Computed values

With DFT (PBEsol), we obtain for V2RhPt (No. 123) a C13 of 175.5 GPa, a C33 of 436.1 GPa, a C44 of 154.6 GPa, a polycrystalline Poisson's ratio ν (Hill average) of 0.286, a polycrystalline longitudinal sound velocity of 5.985 km s⁻¹ and a polycrystalline transverse sound velocity of 3.279 km s⁻¹. With r2SCAN-L, we obtain for TaNb6WC4 (No. 156) a DOS within ~0.4 eV of EF of 0.418 states/eV per atom.